{"formula": "Sc2GeSiO7", "sg": "Cm", "case": "ε_biax = +0.8% in the (010) plane", "xc": "DFT (PBEsol)", "remark": "doubtful", "hole mass (harmonic mean over directions) [m_e]": 2.507}
{"formula": "WSeTe", "case": "isolated sheet", "xc": "DFT (PBEsol)", "remark": "doubtful", "electron affinity [eV]": 3.2}
{"formula": "SnGe3Si2N8", "sg": "Pm", "xc": "PBE+D3(BJ)", "calculated smallest direct gap [eV]": 2.364}
{"formula": "B6N5P", "sg": "P-6m2", "case": "at 8 GPa", "xc": "MACE-MPA-0+D3(BJ) (machine-learned potential)", "volume [Å³ per atom]": 9}
{"formula": "SnGeO4", "sg": "P321", "case": "at 1 GPa", "xc": "DFT (PBEsol)", "mean electron effective mass [electron masses]": 0.41}
{"formula": "GaInAlN3", "sg": "Imm2", "case": "in the ScInAlN3 lattice", "xc": "DFT (PBEsol)", "remark": "doubtful", "hole mass (harmonic mean over directions) [m_e]": 0.551}
{"formula": "SnO", "case": "isolated sheet, uniaxial ΔL/L_0 = +2.25% along the in-plane direction orthogonal to a shortest lattice vector", "xc": "DFT (PBE)", "mean distance to the nearest neighbour [Å]": 2.244, "height between the outermost atoms [Å]": 2.358, "shortest distance from O to its first shell of neighbours [Å]": 2.244, "longest distance from O to its first shell of neighbours [Å]": 2.270, "transverse strain in the plane [%]": -2.329}
{"formula": "Pb2ZrTiO6", "sg": "Pmm2", "xc": "DFT (PBE)", "static dielectric constant": 145, "expt.": "PbZr0.5Ti0.5O3 (alloy): static permittivity 1800"}
{"formula": "beta-GaN", "case": "+1.5% axial strain in the [111] direction", "xc": "DFT (PBE)", "calculated band gap [eV]": 1.4, "expt.": "unstrained GaN (zincblende, F-43m): band gap 3.3 eV (direct)"}
{"formula": "cubic CdF2", "xc": "HSE06@PBE", "calculated band gap [eV]": 5.1, "expt.": "band gap 8.0 eV (approximate)"}
{"formula": "CoCuAl2", "sg": "P-6m2", "xc": "PET-OMat-S (machine-learned potential)", "bulk modulus [GPa]": 130}
{"formula": "YGa2AlO6", "sg": "Cm", "xc": "DFT (PBEsol)", "remark": "without LO-TO splitting", "highest zone-center phonon frequency [cm⁻¹]": 721}
{"formula": "CdBeSSe", "sg": "Cm", "xc": "PET-OMat-S (machine-learned potential)", "formation energy [eV per atom]": -0.7}
{"formula": "MnFeCo3Pd3", "sg": "Pmmm", "xc": "DFT-LDA", "formation energy [eV per atom]": 0.1}
{"formula": "Na2MnGe2O6", "sg": "Fdd2", "xc": "r2SCAN meta-GGA", "largest spin moment on one atom [μB]": 4.480}
{"formula": "CdZnS2", "sg": "P3m1", "case": "at 6 GPa", "xc": "Stillinger-Weber (force field)", "volume [Å³ per atom]": 21}